Compound, System, Functional, Remark, Magnetic moment of Hf (at rest) [μB], Distance from Hf to its nearest atom (at rest) [Å]
an extra Hf atom in amorphous Ti37Al27C36, "relaxed from the largest voids, mean over sites", r²SCAN, a learned potential made the glass, 0.0, 2.19